Simulation summary

At the r2SCAN level, tantalum atom replacing aluminum at the Σ3 [1-10](112) symmetric tilt grain boundary in IrAl of CsCl type (replacing the least crowded aluminum atom, one solute atom for every 0.88 nm²) (remark: not checked against measurements) shows a segregation energy relative to a substitutional site in bulk IrAl (negative = favorable segregation) of -0.94 eV.